rhombohedral WTa4 (R-3m) was studied in r²SCAN+rVV10, where its density of states within about 0.2 eV of the Fermi level equals 1.014 states/eV per atom.
Within PBEsol+SOC, rhombohedral AgFeSr2O6 (R-3) is found to have a density of states within about 0.2 eV of the Fermi level of 0.381 states/eV per atom, a largest spin moment on one atom of 2.429 μB and a largest orbital moment on one atom, in size of 0.017 μB.
rhombohedral NiTi3Ta2 (R-3m) was studied in DFT-PBEsol, where its density of states within about 0.2 eV of the Fermi level equals 1.192 states/eV per atom, its shear modulus (Hill average) equals 66.79 GPa, its Young's modulus (Hill average) equals 176.4 GPa, its elastic constant C11 equals 235.7 GPa, its elastic constant C12 equals 88.66 GPa and its elastic constant C13 equals 148.3 GPa.
Zr2RhNiCu2Al2 (P-4m2) was studied in hybrid DFT (HSE06), where its density of states within about 0.2 eV of the Fermi level equals 0.475 states/eV per atom.
CoSn (P21/m) (on the lattice of AuSn) was studied in hybrid DFT (HSE06), where its density of states within about 0.2 eV of the Fermi level equals 0.379 states/eV per atom, its spin polarisation near the Fermi level equals -1.95 % and its largest spin moment on one atom equals 2.051 μB.
Within optB88-vdW, rhombohedral TaHf2C2 (R-3m) (at the lattice parameters of Hf2ZrC2) is found to have a density of states within about 0.2 eV of the Fermi level of 0.704 states/eV per atom.
Within MS-PBEl, Rh2Ni2AsP (P4mm) is found to have a density of states within about 0.2 eV of the Fermi level of 0.137 states/eV per atom.
Within r²SCAN+SOC, monoclinic CuRh2Ir2 (Cm) (at p = 10 GPa) is found to have a density of states within about 0.2 eV of the Fermi level of 0.921 states/eV per atom.
Within DFT (r2SCAN), rhombohedral Cu5Ge (R32) (+2.4% equibiaxial strain in (0001), other strain components zero) is found to have a density of states within about 0.2 eV of the Fermi level of 0.295 states/eV per atom, an energy relative to the unstrained cell of 13.92 meV/atom and a mean in-plane stress, positive in tension of 7.164 GPa.
Within r²SCAN+rVV10, tetragonal SnCoCa (P4/nmm) is found to have a density of states within about 0.2 eV of the Fermi level of 0.569 states/eV per atom, a spin polarisation near the Fermi level of -14.91 % and a largest spin moment on one atom of 1.657 μB.
Within PBEsol+D3(BJ), Cu2Br3Cl (Pm) (on the lattice of Ag2Br3Cl) is found to have a density of states within about 0.2 eV of the Fermi level of 0.692 states/eV per atom, a spin polarisation near the Fermi level of -5.86 % and a largest spin moment on one atom of 0.391 μB.
Within DFT (LDA), hexagonal SnRh3 (P63/mmc) is found to have a density of states within about 0.2 eV of the Fermi level of 0.848 states/eV per atom.
Within DFT (r2SCAN), tetragonal In2CoSc3 (P4/mmm) ((110) biaxial strain, ε = +1.2%) is found to have a density of states within about 0.2 eV of the Fermi level of 0.343 states/eV per atom, a largest spin moment on one atom of 1.583 μB, an energy relative to the unstrained cell of 2.998 meV/atom and a mean in-plane stress, positive in tension of 1.919 GPa.
Within DFT (LDA), hexagonal In3PtRh2Mg3 (P-62m) is found to have a density of states within about 0.2 eV of the Fermi level of 0.453 states/eV per atom.
Ge5C3 (R3m) (on the lattice of Si5C3) was studied in DFT (r2SCAN), where its density of states within about 0.2 eV of the Fermi level equals 0.159 states/eV per atom.
Within MS-B86bl, rhombohedral Al3NiMo2 (R-3m) is found to have a density of states within about 0.2 eV of the Fermi level of 0.483 states/eV per atom.
trigonal InCu2Sb2 (P-3m1) was studied in DFT (r2SCAN), where its density of states within about 0.2 eV of the Fermi level equals 0.369 states/eV per atom, its Drude plasma energy (mean over directions) equals 6.087 eV, its Drude plasma energy (in the basal plane) equals 6.475 eV, its Drude plasma energy (along c) equals 5.226 eV, its resistivity times mean free path, ρλ (mean over directions) equals 13.47 10⁻¹⁶ Ω m² and its resistivity times mean free path, ρλ (in the basal plane) equals 11.83 10⁻¹⁶ Ω m².
Within DFT-PBEsol, orthorhombic Ag4Au3 (Immm) (+3.6% strain along [010], no Poisson relaxation) is found to have a density of states within about 0.2 eV of the Fermi level of 0.247 states/eV per atom, an energy relative to the unstrained cell of 10.63 meV/atom and a uniaxial stress, positive in tension of 5.418 GPa.
Within DFT (LDA), cubic Nb3TiC4 (Pm-3m) (at the lattice parameters of Nb3CrC4) is found to have a density of states within about 0.2 eV of the Fermi level of 0.318 states/eV per atom.
tetragonal NiRuW2 (P4/mmm) was studied in DFT (r2SCAN), where its density of states within about 0.2 eV of the Fermi level equals 0.521 states/eV per atom and its mean Fermi velocity equals 5.309 10⁵ m/s.
cubic CuIrSc2 (Fm-3m) ((110) biaxial strain, ε = +2.4%) was studied in DFT (LDA), where its density of states within about 0.2 eV of the Fermi level equals 0.622 states/eV per atom, its mean Fermi velocity equals 4.651 10⁵ m/s, its energy relative to the unstrained cell equals 13.43 meV/atom and its mean in-plane stress, positive in tension equals 5.467 GPa.
Within DFT (LDA), Sc2AsBi (P63/mmc) (at 1.5 GPa) is found to have a density of states within about 0.2 eV of the Fermi level of 0.439 states/eV per atom.
hexagonal GaAgHf (P-6m2) (at the lattice parameters of HfAgSi) was studied in hybrid DFT (HSE06), where its density of states within about 0.2 eV of the Fermi level equals 0.351 states/eV per atom and its mean Fermi velocity equals 6.945 10⁵ m/s.
Within DFT (r2SCAN), orthorhombic IrCu2 (Cmcm) is found to have a density of states within about 0.2 eV of the Fermi level of 0.835 states/eV per atom, a Drude plasma energy (mean over directions) of 4.010 eV and a resistivity times mean free path, ρλ (mean over directions) of 10.06 10⁻¹⁶ Ω m².
Within DFT-PBEsol, orthorhombic ordered SrNiSi2.5Ge0.5 (Amm2) is found to have a density of states within about 0.2 eV of the Fermi level of 0.307 states/eV per atom.
tetragonal AgZrHfMg (P4mm) was studied in mBEEF, where its density of states within about 0.2 eV of the Fermi level equals 0.396 states/eV per atom and its mean Fermi velocity equals 4.952 10⁵ m/s.
TiMoSi (P4/nmm) was studied in MS2, where its density of states within about 0.2 eV of the Fermi level equals 0.633 states/eV per atom.
Within r²SCAN+SOC, Sb3Se2 (R-3m) (-3.6% biaxial strain in the (0001) plane) is found to have a density of states within about 0.2 eV of the Fermi level of 0.548 states/eV per atom and a mean in-plane stress, positive in tension of -2.649 GPa.
Within HSE06+D3(BJ), 2H-TaS2 (P63/mmc) ((0001) biaxial strain, ε = -3%) is found to have a density of states within about 0.2 eV of the Fermi level of 0.560 states/eV per atom, an energy relative to the unstrained cell of 31.99 meV/atom and a mean in-plane stress, positive in tension of -10.04 GPa.
trigonal Zn2Cu2MgSr (P-3m1) was studied in DFT-PBEsol, where its density of states within about 0.2 eV of the Fermi level equals 0.432 states/eV per atom, its shear modulus (Hill average) equals 30.70 GPa, its Young's modulus (Hill average) equals 78.30 GPa, its elastic constant C11 equals 126.8 GPa, its elastic constant C12 equals 41.77 GPa and its elastic constant C13 equals 28.99 GPa.
Within DFT (LDA), trigonal Lu2LaNO2 (P-3m1) is found to have a density of states within about 0.2 eV of the Fermi level of 0.209 states/eV per atom.
MoPt2-type Pt2V was studied in SG4, where its density of states within about 0.2 eV of the Fermi level equals 0.677 states/eV per atom and its mean Fermi velocity equals 4.693 10⁵ m/s.